First-principles data

[r2SCAN+rVV10] Ru(0001) with 1.0 O per nm² on its terrace, etch step *RuO3 + *O → RuO4(g) (the Ru is an adatom, and takes O from the terrace), 1.01 nm² cell (remark: not checked against measurements; a higher saddle may lie on the way; a structure isn't fully relaxed; the saddle may be that of another motion): reverse barrier (from an intermediate) = 0.18 eV
[r2SCAN] near-interface Ga dangling bond with three N back-bonds at SiO2 on both polar faces of GaN, 0.7 Å into the GaN from interface 1, the Ga face, (0001), of GaN against SiO2, total charge 0, reaction: among the atoms of Ga• + HF, a step that breaks Ga-O, Ga-F, Ga-O and O-H and forms Ga-F and H-H (remark: one path at one site in one model; a more direct path may be much lower; may include a change elsewhere in the stack; more than one step, with one saddle converged; not checked against measurements): reverse barrier = 0.87 eV
[HSE06] C dangling bond (backed by three Si, a C adatom over a second-layer C) near the interface of nitrided SiO2 on the polar faces of 4H-SiC, 0.5 Å into the amorphous SiO2 from interface 1, the Si face, (0001), of 4H-SiC against nitrided SiO2, total charge +1, reaction: C-H + H in a bond of the channel → bare C + H2 (remark: one path at one site in one model; the bonds that change differ from those named; an end point may not be fully relaxed; more than one step, with one saddle converged; the path dips below its end; this method missed its lab check): reverse barrier = 1.23 eV
[RPBE] SiO2/Si(001) interface (model 2), Si dangling bond (backed by three Si, a centre of the Pb family) near the interface, 1.2 Å into the Si from interface 2, total charge 0, reaction: Si-H + HF → Si-F + H2 (remark: one path at one site in one model; the products have a lower arrangement; not checked against measurements): reverse barrier = 1.72 eV, reaction energy (final less initial state) = -0.27 eV
[RPBE] an O vacancy near the interface of amorphous HfO2 on amorphous InGaZn4O7, 1.8 Å into the amorphous InGaZn4O7 from interface 1, total charge 0, reaction: the O vacancy + H2 → 2 H on its cations (remark: one path at one site in one model; more than one step, with one saddle converged; not checked against measurements): reverse barrier = 0.73 eV
[HISS] threefold-coordinated Si atom bonded to two Si and one O, close to the interface of HfO2/SiO2 on Si(001), 0.6 Å into the Si from interface 1, the upper (001) face of Si against SiO2, total charge 0, reaction: Si-H + H2O → Si-OH + H2 (remark: one path at one site in one model; the products have a lower arrangement; not checked against measurements): reverse barrier = 1.69 eV
[RPBE//r2SCAN+rVV10] clean (001) surface of germanium with 2×1 periodicity, reaction BH3(g) → BH2* + H* (dissociative adsorption; BH2 goes to the Ge atom and H to the Si atom) at the two atoms of one dimer (bare Ge and bare Si), 2.56 nm² simulation cell (remark: r2SCAN+rVV10 missed its lab check on barriers; other bonds change too): reverse barrier = 0.25 eV
[RPBE] Si DB with N_2O backbonding near the Si4O5N2/Si(001) interface, 4.1 Å into the amorphous Si4O5N2 from interface 1, total charge 0, reaction: Si-F + H2O → Si-OH + HF (remark: one path at one site in one model; an end point may not be fully relaxed; the path dips below its end; the products have a lower arrangement; not checked against measurements): reverse barrier = 0.94 eV, reaction energy (final less initial state) = 0.73 eV
[r2SCAN+rVV10] silicon (100)-(2×1) with a single chlorine on each dimer atom, etch step Cl(g) → Cl (on its neighbour Si), with the surface's Ge-Si (the named bond) parted (the first reaction of Cl• near the Ge-Si dimer bond of (*Si)2(*SiCl)GeCl; Ge in place of the reacting Si atom), in-plane supercell area: 1.18 nm2 (remark: this method missed its lab check on barriers; another bond may react more easily; its electronic state is in doubt; semilocal DFT tends to lower or remove radicals' barriers; the etchant has already bound at the start; the path was followed in a higher electronic state; the saddle covers only part of the step; the saddle may be that of another motion): reverse barrier = 0.67 eV
[HISS] an N dangling bond (backed by three Ga) near the interface of Al2O3 on GaN(0001), 1.1 Å into the GaN from interface 2, the N face, (000-1), of GaN against Al2O3, total charge 0, reaction: N• + H2 → N-H + H (remark: one path at one site in one model; the released atom ends up bonded, not free; a doubtful saddle; no saddle lies above both ends; not checked against measurements): reverse barrier = 0.74 eV
[HISS] N(Ga)2(Al) dangling-bond defect near the interfaces of Si3N4 with the polar faces of Al0.25Ga0.75N, 1.0 Å into the Al0.25Ga0.75N from interface 2, the N face, (000-1), of Al0.25Ga0.75N against Si3N4, total charge +1, reaction: N-H + H on an anion → bare N + H2 (remark: one path at one site in one model; the bonds that change differ from those named; the end was held apart, and is no minimum; the H2 is bound to the site; a doubtful saddle; no saddle lies above both ends; more than one step, with one saddle converged; a lower spin state wasn't relaxed; not checked against measurements): reverse barrier = 0.00 eV
[r2SCAN+rVV10] β-Si3N4(0001) with 6.0 NH2 and 6.0 NH per nm², etch step (*N)2(*NH)Zr(NH2) + HF(g) → (*N)2(*NH)ZrF + NH3(g) (HF replacing NH2; Zr in place of the reacting Si atom; the site also has a dative bond to *NH), 1.50 nm² cell (remark: this method missed its lab check on barriers; a barrierless path may exist; a higher saddle may lie on the way; the saddle covers only a later part of the step; the saddle covers only part of the step; the saddle may be that of another motion): reverse barrier (from the adsorbed products) = 0.17 eV
[r2SCAN+rVV10] hydroxylated α-quartz SiO2(0001) with 9.7 geminal silanols per nm², etch step (*O)2SiF2 + HF(g) + H2O(g) → (*O)SiF3 + *OH + H2O(g) (HF breaking the Si-O back bond, with H2O as the proton's relay), in-plane supercell area: 1.44 nm2 (remark: this method missed its lab check on barriers; a higher saddle may lie on the way; a lower path may exist; the saddle covers only a later part of the step; the saddle covers only part of the step): reverse barrier (from the adsorbed products) = 0.53 eV
[RPBE//r2SCAN+rVV10] LaF3(0001), ligand transfer F* + Sn(acac)2 → acac* + SnF(acac), which hands acac to a top La atom (originally bonded to 9 F), 1.33 nm² cell (remark: r2SCAN+rVV10 missed its lab check on barriers; a higher saddle may lie on the way; a lower path may exist; the saddle covers only a later part of the step; the saddle covers only part of the step): reverse barrier (from the adsorbed products) = 0.22 eV
[r2SCAN] an N vacancy near the interface of Si3N4 on the polar faces of GaN, 1.4 Å into the GaN from interface 1, the Ga face, (0001), of GaN against Si3N4, total charge +1, reaction: the N vacancy + H2 → 2 H on its cations (remark: one path at one site in one model; not checked against measurements): reverse barrier = 1.98 eV
[RPBE//r2SCAN+rVV10] Ta(110) with 3.3×10¹⁴ F/cm² on its terrace, etch step *TaOF2 + *F → TaOF3(g) (the Ta is an adatom, and takes F from the terrace), in-plane supercell area: 1.23 nm2 (remark: not checked against measurements): reverse barrier (from the adsorbed products) = 0.21 eV